- BeTe(110)/InGaAs₂(112) [zincblende (110)] stack: r2SCAN+rVV10 ideal work of separation 1.30 J/m^2, shortest cross-interface distance d_min 2.23 Å, interfacial dipole step Δ_dip 0.06 eV